Simulation summary

Formula & Space group & Case & Functional & Remark & Result \\
\hline
Cd5Hg2STe6 & Cm & biaxially strained by +2.4% in the (001) plane & HSE06 hybrid DFT & - & theoretical band-gap energy 0.90 eV \\
Zn3InGaSe6 & R3 & - & SevenNet-0 (machine-learned potential) & - & K0 35 GPa \\
Sr2CdBi2 & Cmc2_1 & in the Sr2MgBi2 lattice & HSE06 hybrid DFT & - & theoretical smallest direct gap 0.480 eV \\
CN6O & Pnma & biaxially strained by +2.25% in the (001) plane & r2SCAN+D3(BJ) & - & theoretical band-gap energy 3.95 eV \\
NiAu8 & I4/mmm & +2% uniaxial deformation along [100] & DFT (PBEsol) & - & volume 16.3 A^3/atom \\
CaMgIn2Al & I-4m2 & - & optB88-vdW & - & volume 25.5 A^3/atom \\
MoW5Ir4Ni2 & Cm & biaxially strained by -1.2% in the (001) plane & HSE06 hybrid DFT & - & electronic density of states near the Fermi level (within about 0.4 eV) 0.568 states/eV per atom \\
Ba3FeTa2O9 & P-3m1 & biaxially strained by -3% in the (0001) plane & DFT (PBEsol) & - & volume 12.9 A^3/atom \\
TiMo3SSe7 & Cm & under 4 GPa & r2SCAN+D3(BJ) & - & lattice parameter along the a axis 25.05 Å; b 3.276 Å; unit-cell edge length c 5.710 Å; density ρ 6.700 g/cm³; average nearest-neighbor distance 2.478 Å; minimum first-shell distance around Se 2.505 Å \\
D019 MoIr3 & - & biaxially strained by -1% in the (0001) plane & WC & doubtful: the average over energy may be far from the value at the Fermi level itself, and can even change the other way & electronic density of states near the Fermi level (within about 0.2 eV) 0.587 states/eV per atom \\
Pb2NbO4 & I4/mmm & - & SCAN+rVV10 & - & formation energy per atom -1.88 eV/atom \\
Ta5Fe4Co & P4/mmm & - & PET-OMat-S (machine-learned potential) & - & elastic constant C44 63.18 GPa; Poisson's ratio (Voigt–Reuss–Hill average) 0.366; polycrystalline longitudinal elastic wave velocity vl 4.588 km/s; polycrystalline transverse sound velocity 2.111 km/s; θD from the mean sound velocity 291.1 K \\
CsKLaBiSe4 & P2/m & - & DFT (PBEsol) & doubtful & direction-averaged hole mass mh (harmonic mean) 0.732 m0 \\
K2ZnSe2 & Ibam & - & PET-OMat-S (machine-learned potential) & - & volume 30.6 A^3/atom \\
MgIn2ZnSn2 & Ibam & - & DFT (PBEsol) & - & formation energy per atom -0.01 eV/atom \\
MgHg2ZnTe4 & R3m & R3m order with 30% unlike pairs & r2SCAN meta-GGA & - & formation energy per atom -0.48 eV/atom \\